Simulation summary

[DFT (PBE)] BaSr2Au2Sb2 (barium strontium gold antimonide) (space group Immm): ρ = 7.01 g/cm³, energy relative to competing phases = 22 meV atom⁻¹, E_coh = 3.29 eV atom⁻¹, density of states at the Fermi level = 0.16 per eV per atom
[r²SCAN+U] FeVF6 (space group Fm-3m): ρ = 3.18 g/cm³
[r²SCAN+rVV10] BaNiS2 (barium nickel sulfide) (space group P4/nmm): ρ = 4.93 g/cm³, E_coh = 4.78 eV atom⁻¹ [measured: density 4.93 g/cm³ (tetragonal, single crystal, from cell volume, X-ray)]
[DFT (r2SCAN)] Co3H (space group P-3m1): ρ = 8.44 g/cm³, E_coh = 4.07 eV atom⁻¹, density of states at the Fermi level = 0.554 per eV per atom
[DFT (r2SCAN)] Fe3Co4Al intermetallic (space group P4/mmm): ρ = 7.81 g/cm³, energy relative to competing phases = -2 meV atom⁻¹, E_coh = 4.87 eV atom⁻¹, density of states at the Fermi level = 0.18 per eV per atom
[DFT (r2SCAN)] CsCl-type NiIn: ρ = 9.54 g/cm³, E_coh = 3.64 eV atom⁻¹, density of states at the Fermi level = 0.43 per eV per atom
[r²SCAN+rVV10] CsV2HSe2 (space group P4/mmm): ρ = 5.24 g/cm³, energy relative to competing phases = -90 meV atom⁻¹, E_coh = 4.09 eV atom⁻¹
[DFT (r2SCAN)] Y2MnPd3Si4 (yttrium manganese palladium silicide) (space group P-4m2): ρ = 6.50 g/cm³, energy relative to competing phases = -6 meV atom⁻¹, E_coh = 5.14 eV atom⁻¹, density of states at the Fermi level = 0.40 per eV per atom
[DFT (r2SCAN)] CrCoNi3B5 (chromium cobalt nickel boride) (space group Amm2): ρ = 7.14 g/cm³, energy relative to competing phases = 26 meV atom⁻¹, E_coh = 5.59 eV atom⁻¹, density of states at the Fermi level = 0.35 per eV per atom
[DFT (PBE)] Co4Be3B (cobalt beryllium boride) (space group Im-3m): ρ = 6.83 g/cm³, energy relative to competing phases = 11 meV atom⁻¹, E_coh = 5.00 eV atom⁻¹, density of states at the Fermi level = 0.92 per eV per atom
[r²SCAN+U] MnPdF3 (manganese palladium fluoride) (space group P4/mmm): ρ = 5.34 g/cm³, energy relative to competing phases = 394 meV atom⁻¹, density of states at the Fermi level = 0.49 per eV per atom
[r²SCAN+rVV10] Sr4Ni11O25 (strontium nickel oxide) (space group P-1): ρ = 5.11 g/cm³, energy relative to competing phases = 52 meV atom⁻¹, E_coh = 4.78 eV atom⁻¹